First-principles data

Task: estimate the hybrid DFT (HSE06) result for an O vacancy with added 2 H near the interface of SiO2 on the polar faces of Al0.25Ga0.75N (1.0 Å into the amorphous SiO2 from interface 1, the metal face, (0001), of Al0.25Ga0.75N against SiO2) (remark: one site in one model; shallow levels aren't counted; the passivant doesn't stay bonded at the defect; includes a wider rearrangement of the stack).
Answer: preferred charge state in the p-type limit (Fermi level at the Al0.25Ga0.75N VBM) 4 e and stable charge q at the Al0.25Ga0.75N conduction-band edge Fermi level position 0.00 e

Q: What does DFT (r2SCAN) give for an N dangling bond back-bonded to two Si with F added, near the interface of Si3N4 with the polar faces of Al0.25Ga0.75N (3.3 Å into the amorphous Si3N4 from interface 1, the metal face, (0001), of Al0.25Ga0.75N against Si3N4) (remark: one site in one model; shallow levels aren't counted; a lower structure may be missing; the passivant doesn't stay bonded at the defect; the defect moves or rebonds away from this site; a nearby site is lower; a lower state of another sort isn't counted)?
A: The preferred charge state in the p-type limit (Fermi level at the Al0.25Ga0.75N VBM) is 0.00 e and the stable charge q at the Al0.25Ga0.75N conduction-band edge Fermi level position is -2 e.

Q: What does HISS give for the oxygen-vacancy–hydrogen complex near the interface of Al2O3-capped Al0.25Ga0.75N(0001) (0.8 Å into the amorphous Al2O3 from interface 1, the Ga face, (0001), of Al0.25Ga0.75N against Al2O3) (remark: one site in one model; shallow levels aren't counted; the passivant doesn't stay bonded at the defect; a nearby site is lower; a lower state of another sort isn't counted)?
A: The preferred charge state in the p-type limit (Fermi level at the Al0.25Ga0.75N VBM) is 3 e and the stable charge q at the Al0.25Ga0.75N conduction-band edge Fermi level position is 1 e.